compound; space group; functional; bulk modulus [GPa]
nickel platinum boride (Ni₂PtB); Pnma, no. 62; r2SCAN; 252
VIn17Al18P36; Pm; PBEsol; 77
zirconium aluminum boride (Zr₂AlB₆); P6/mmm, no. 191; r2SCAN; 220
FeCu₂Al₄ intermetallic; I4/mmm, no. 139; r2SCAN; 120
Mo₇Ca₈Ba₈TeF₅₆; P1, no. 1; r²SCAN+U; 47
VFeH; Pmma; r2SCAN; 162
La3SnO6; R-3; r²SCAN+rVV10; 120
RbScSe2; R-3m; r²SCAN+rVV10; 46